{"compound": "non-crystalline 42.3Ta2O5-20.3Ga2O3-37.4PbO (mol%)", "method": "r²SCAN with HSE06's shift", "remark": "a learned potential made the glass", "calculated optical band gap (Tauc) [eV]": 4.37, "n (λ = 633 nm)": 2.057}
{"compound": "non-crystalline Ge31As27Te28.1Se13.9", "method": "r²SCAN+D3", "remark": "a learned potential made the glass", "energy of formation [eV/atom]": 0.0388}
{"compound": "amorphous Zr64Hf16Y15Ti5 oxide", "method": "r²SCAN+rVV10", "remark": "a learned potential made the glass", "mass density (ρ) [g/cc]": 6.037, "Young's modulus [GPa]": 132, "avg. CN of cations": 6.52, "average bond distance [Å]": 2.147, "formation energy E_f [eV/atom]": -3.70}
{"compound": "amorphous As12Se58Te30", "method": "r²SCAN+rVV10", "remark": "a learned potential made the glass", "mass density (ρ) [g/cc]": 4.809, "Young's modulus [GPa]": 16.0, "mean coordination number": 2.19, "average bond distance [Å]": 2.520, "formation energy E_f [eV/atom]": 0.0654}
{"compound": "amorphous Sb30S70", "method": "r²SCAN+rVV10", "remark": "a learned potential made the glass", "mass density (ρ) [g/cc]": 3.612, "Young's modulus [GPa]": 18.3, "mean coordination number": 2.41, "formation energy E_f [eV/atom]": -0.114}
{"compound": "a-Al₀.₅₉Zr₀.₂₆Hf₀.₁Y₀.₀₅OxNy (N/(N+O) = 0.22)", "method": "r²SCAN+rVV10", "remark": "a learned potential made the glass", "mass density (ρ) [g/cc]": 4.842, "Young's modulus [GPa]": 157, "avg. CN of cations": 5.19, "average bond distance [Å]": 1.995, "formation energy E_f [eV/atom]": -2.95}
{"compound": "non-crystalline 62SiO2-38SrO (mol%)", "method": "r²SCAN", "remark": "a learned potential made the glass", "static relative permittivity εr": 7.61}
{"compound": "amorphous Sc37Hf35Zr28 oxynitride with 12% N", "method": "r²SCAN+rVV10", "remark": "a learned potential made the glass", "mass density (ρ) [g/cc]": 6.528, "Young's modulus [GPa]": 155, "avg. CN of cations": 6.09, "average bond distance [Å]": 2.124, "formation energy E_f [eV/atom]": -3.48}
{"compound": "non-crystalline As30Si24Te26Se20", "method": "r²SCAN", "remark": "a learned potential made the glass", "static relative permittivity εr": 11.1}
{"compound": "non-crystalline 85.7HfO2-14.3Al2O3 (mol%)", "method": "r²SCAN with HSE06's shift", "remark": "a learned potential made the glass", "calculated optical band gap (Tauc) [eV]": 5.51, "n (λ = 633 nm)": 1.996}
{"compound": "amorphous Si50Ca33P17 oxide", "method": "r²SCAN with HSE06's shift", "remark": "a learned potential made the glass", "calculated optical band gap (Tauc) [eV]": 7.00, "n (λ = 633 nm)": 1.577}
{"compound": "non-crystalline 56.8In2O3-30.5SnO2-12.7Al2O3 (mol%)", "method": "r²SCAN", "remark": "a learned potential made the glass", "static relative permittivity εr": 14.9}
{"compound": "amorphous Ge45As22Se33", "method": "r²SCAN with HSE06's shift", "remark": "a learned potential made the glass", "n (λ = 1550 nm)": 3.966}
{"compound": "non-crystalline 75SiO2-13.1La2O3-11.9B2O3 (mol%)", "method": "r²SCAN+rVV10", "remark": "a learned potential made the glass", "mass density (ρ) [g/cc]": 3.213, "Young's modulus [GPa]": 52.9, "avg. CN of cations": 4.36, "average bond distance [Å]": 1.869, "formation energy E_f [eV/atom]": -3.06}
{"compound": "non-crystalline 83ZnO-17Ga2O3 (mol%)", "method": "r²SCAN with HSE06's shift", "remark": "a learned potential made the glass", "n (λ = 633 nm)": 1.983}
{"compound": "non-crystalline 57.9SnO2-25.1HfO2-9.3In2O3-7.7ZnO (mol%)", "method": "r²SCAN", "remark": "a learned potential made the glass", "static relative permittivity εr": 15.7}